DFT results

Compound, System, Functional, Remark, "E_form per adsorbate (mean, 0.9 nm⁻², reference states CH4(g), H2(g)) [eV]", "E_form per adsorbate (mean, 5.4 nm⁻², reference states CH4(g), H2(g)) [eV]", "E_form per adsorbate (mean, 7.2 nm⁻², reference states CH4(g), H2(g)) [eV]", "E_form per adsorbate (mean, 12.7 nm⁻², reference states CH4(g), H2(g)) [eV]"
an adlayer of atomic C on Si/Ti-terminated C54-TiSi2(131) (axes a < b < c), 1.11 nm² cell, optB88-vdW//rev-vdW-DF2, not checked against measurements; the surface itself rearranges, 1.64, 1.75, 1.84, 2.01